- Ta2CN in P4/nmm, +2% biaxial strain in the (100) plane: GGA-PBE near-Fermi-level density of states (DOS, window half-width ≈ 0.2 eV) 0.380 states/eV per atom, strain energy per atom 14.56 meV per atom, avg. in-plane stress (+ = tension) 10.51 GPa
- TaNbFe4In2 in R-3m, (0001) in-plane biaxial strain of +1.2%: GGA-PBE (remark: doubtful) near-Fermi-level density of states (DOS, window half-width ≈ 0.2 eV) 0.205 states/eV per atom